First-principles data

compound & system & functional & remark & result \\
\hline
the reaction cyclo[CH2CH2CH2CHCH]* → cyclo[CH2CH2CHCHCH]* + H* on Al/Ir-terminated IrAl(110) & - & r²SCAN+rVV10//rev-vdW-DF2 & the same calculation in rev-vdW-DF2 missed its lab check & intrinsic activation energy of the surface step, from the adsorbed reactant 0.79 eV; E$_{TS}$ relative to the gas-phase reactant -0.86 eV \\
the reaction RuO4* → RuO3* + O* on Ru(0001) & - & r²SCAN+rVV10//rev-vdW-DF2 & the same calculation in rev-vdW-DF2 missed its lab check; it probably has a faster way to split; the saddle is mainly another motion than the bond's breaking; further bonds break past the saddle & intrinsic activation energy of the surface step, from the adsorbed reactant 0.08 eV; E$_{TS}$ relative to the gas-phase reactant -5.36 eV \\
decomposition of Ta(CH$_{3}$O)$_{5}$* to Ta(CH$_{3}$O)$_{4}$* + CH$_{3}$O* on Al-terminated Al$_{3}$Ta(110) with an overlayer of 17.2 Al atoms nm⁻² & A = 1.86 nm² & rev-vdW-DF2 & this method missed its lab check on clean surfaces' barriers; the barrier may be too high, as the path starts above the reactants' lowest state & intrinsic activation energy of the surface step, from the adsorbed reactant 0.80 eV; E$_{TS}$ relative to the gas-phase reactant -1.35 eV \\
Rh–O bond scission in RhO(Me-amd)* to form Rh(Me-amd)* and O* on Rh(111) & Me-amd: N,N'-dimethylacetamidinate & rev-vdW-DF2 & this method missed its lab check & intrinsic activation energy of the surface step, from the adsorbed reactant 0.39 eV \\
reaction MoHCp2* → MoH(Cp)* + (Cp)* on Mo(110) & - & r²SCAN+rVV10//rev-vdW-DF2 & the same calculation in rev-vdW-DF2 missed its lab check; the saddle has no imaginary mode on a rigid slab & intrinsic activation energy of the surface step, from the adsorbed reactant 0.28 eV \\
C$_{2}$H$_{2}$* dissociation to CHC* and H* on the Al/Ni-terminated NiAl(110) surface at a preadsorbed I coverage of 3.2 nm⁻² & A = 0.94 nm² & rev-vdW-DF2 & this method missed its lab check on clean surfaces' barriers; the barrier may be too high, as the path starts above the reactants' lowest state & intrinsic activation energy of the surface step, from the adsorbed reactant 1.52 eV; reverse activation barrier from the separately adsorbed products 0.96 eV; transition-state destabilization relative to the clean surface, both energies referenced to the gas (positive = less stable) -0.02 eV \\
reaction AlH(N(CH3)2)2* → AlH(N(CH3)2)* + N(CH3)2* on Al-terminated RuAl(100) & - & RPBE//rev-vdW-DF2 & - & intrinsic activation energy of the surface step, from the adsorbed reactant 1.29 eV; E$_{TS}$ relative to the gas-phase reactant -0.67 eV \\
the reaction CH2CO* → CH2* + CO* on Ir(211) & - & rev-vdW-DF2 & this method missed its lab check; the saddle is mainly another motion than the bond's breaking & intrinsic activation energy of the surface step, from the adsorbed reactant 0.03 eV; E$_{TS}$ relative to the gas-phase reactant -2.18 eV \\
SiClI(a) → SiI(a) + Cl(a) on the Si-terminated (111) face of NiSi$_{2}$ & - & rev-vdW-DF2 & this method missed its lab check & intrinsic activation energy of the surface step, from the adsorbed reactant 0.20 eV \\
scission of surface-bound CH$_{3}$N(C)CHCH$_{2}$N(CH$_{2}$)CH$_{2}$ into surface-bound CH$_{3}$N(C)CHCH$_{2}$ and CH$_{2}$NCH$_{2}$ on the Al/Co termination of CoAl(110) & - & r²SCAN+rVV10//rev-vdW-DF2 & the same calculation in rev-vdW-DF2 missed its lab check; the slab's lower magnetic state isn't used & intrinsic activation energy of the surface step, from the adsorbed reactant 1.10 eV \\
CH$_{3}$NH$_{2}$* → CH$_{3}$NH* + H* on Cu(111) & - & optB88-vdW//rev-vdW-DF2 & the same calculation in rev-vdW-DF2 missed its lab check & intrinsic activation energy of the surface step, from the adsorbed reactant 1.65 eV; E$_{TS}$ relative to the gas-phase reactant 0.79 eV \\
reaction Si2H6* → 2 SiH3* on Si-terminated CoSi2(111) precovered with 3.6 CO per nm² & A = 1.12 nm² & rev-vdW-DF2 & this method missed its lab check on clean surfaces' barriers & intrinsic activation energy of the surface step, from the adsorbed reactant 1.16 eV; reverse activation barrier from the separately adsorbed products 2.03 eV; E$_{TS}$ relative to the gas-phase reactant 0.77 eV; transition-state destabilization relative to the clean surface, both energies referenced to the gas (positive = less stable) 0.37 eV \\
the reaction Al(N(CH3)2)2(Me-amd)* → Al(N(CH3)2)(Me-amd)* + N(CH3)2* on Al/Rh-terminated RhAl(110) & Me-amd: N,N'-dimethylacetamidinate & r²SCAN+rVV10//rev-vdW-DF2 & the same calculation in rev-vdW-DF2 missed its lab check; the barrier may be far too high, as the path may not begin at the reactant's lowest pose & intrinsic activation energy of the surface step, from the adsorbed reactant 0.80 eV; E$_{TS}$ relative to the gas-phase reactant -2.07 eV \\
the reaction COOH* → COH* + O* on W(110) & - & r²SCAN+rVV10//rev-vdW-DF2 & the same calculation in rev-vdW-DF2 missed its lab check & intrinsic activation energy of the surface step, from the adsorbed reactant 0.24 eV \\
reaction AlCpCl2* → AlCl2* + (Cp)* on Al-terminated Al3Ti(110) & - & rev-vdW-DF2 & this method missed its lab check; the saddle has no imaginary mode on a rigid slab & intrinsic activation energy of the surface step, from the adsorbed reactant 0.54 eV; E$_{TS}$ relative to the gas-phase reactant -1.64 eV \\
Ti(NH$_{2}$)Br$_{3}$* → Ti(NH$_{2}$)Br$_{2}$* + Br* on N/Ti-terminated TiN(100) & - & optB88-vdW//rev-vdW-DF2 & the same calculation in rev-vdW-DF2 missed its lab check & intrinsic activation energy of the surface step, from the adsorbed reactant 0.90 eV \\